Calculated properties

- Lu4Pd3PtSi4 in C2: r2SCAN density of states within about 0.4 eV of the Fermi level 0.516 states/eV per atom, energy of mixing from LuPtSi and LuPdSi in the I41md structure -0.266 meV/atom
- Ta2N in P-31m, Sb substituting for Ta, 1 in 18: r²SCAN+SOC density of states within about 0.4 eV of the Fermi level 0.370 states/eV per atom
- GeInPt5 in No. 123, Ir on the Pt site (12-fold site), substitution level 1/20: HSE06 density of states within about 0.4 eV of the Fermi level 0.389 states/eV per atom
- C5NbTa3V in No. 160, Mo on the Ta site (site 3 of 3), doped with 16.7% molybdenum: r²SCAN-L density of states within about 0.4 eV of the Fermi level 0.423 states/eV per atom
- tantalum disulfide (TaS2) in No. 12: HSE06+D3(BJ) density of states within about 0.4 eV of the Fermi level 0.357 states/eV per atom
- Au6In in No. 148: PBEsol density of states within about 0.4 eV of the Fermi level 0.303 states/eV per atom
- Se8Ti5 in No. 12: HSE06 density of states within about 0.4 eV of the Fermi level 0.435 states/eV per atom
- W2Rh9Zn in P4/mmm: PBEsol density of states within about 0.4 eV of the Fermi level 0.765 states/eV per atom
- Zr2TiAl in Fm-3m: LDA density of states within about 0.4 eV of the Fermi level 1.428 states/eV per atom, spin polarisation near the Fermi level 1.20 %, largest spin moment on one atom 0.679 μB
- AlCoSi in No. 216, neutral Al antisite on the Si site, 24-atom supercell: rev-vdW-DF2 density of states within about 0.4 eV of the Fermi level 0.631 states/eV per atom
- Zr3TiN4 in C2/m, O substituting for N (next to 2 Ti and 4 Zr), 25% O: HSE06 density of states within about 0.4 eV of the Fermi level 0.310 states/eV per atom
- As4Fe2Hf7Ni2Zr in No. 8: PBEsol density of states within about 0.4 eV of the Fermi level 0.724 states/eV per atom, energy of mixing from Zr4FeNiAs2 and Hf4FeNiAs2 in the Pm structure 4.300 meV/atom